Calculations on Ti₂NbCu (Fm3̄m, cubic) with r²SCAN yield a room-temperature resistivity of 42.1 μΩ-cm.

Calculations on MgPt6Ag (Fm-3m) with GGA-PBEsol yield a VRH shear modulus G of 73.71 GPa, a polycrystalline Young's modulus (Hill) of 199.4 GPa, an elastic stiffness coefficient c11 of 289.5 GPa, an elastic stiffness coefficient c12 of 193.3 GPa, an elastic stiffness coefficient c44 of 98.15 GPa and a VRH Poisson's ratio of 0.353.

Calculations on KLiTe (P6₃/mmc, hexagonal) with rev-vdW-DF2 yield a calculated band gap of 2.18 eV.

Calculations on ZrSiC₂ (P3m1, trigonal) with r²SCAN yield an average volume per atom of 13.4 Å³ per atom.

Calculations on ordered Ga₀.₈Al₀.₂As₀.₂P₀.₈ (R3m, rhombohedral) with GGA-PBEsol yield a S-wave velocity of the polycrystalline material of 3.489 km/s and a θD^el of 420.1 K.

With r²SCAN, we obtain for Nb₂AuC (R3̄m, rhombohedral) (+1.5% biaxial strain in (101̄0), no Poisson relaxation) an avg. NN distance rNN of 2.375 Å, a distance from niobium to the closest atom in its first coordination shell of 2.179 Å and a maximum distance from Nb to its first-shell neighbors of 2.194 Å.

With HSE, we obtain for PdCu2 (C2/m) an average volume per atom of 13.1 Å³ per atom.

With DFT-LDA, we obtain for Cd2ScGe (P4/mmm) an elastic stiffness coefficient c33 of 113.4 GPa, an elastic stiffness coefficient c44 of 40.98 GPa, a VRH Poisson's ratio of 0.295, an aggregate compressional wave velocity VP of 4.313 km/s, a S-wave velocity of the polycrystalline material of 2.325 km/s and a θD^el of 290.4 K.